Simulation summary

Within HSE06 hybrid DFT, trigonal lutetium scandium oxide (LuScO₃) (space group No. 156) is found to have a computed smallest direct gap of 5.812 eV.

A sheet of WMoSe3Te was studied in RPBE, where its computed smallest direct gap equals 1.296 eV.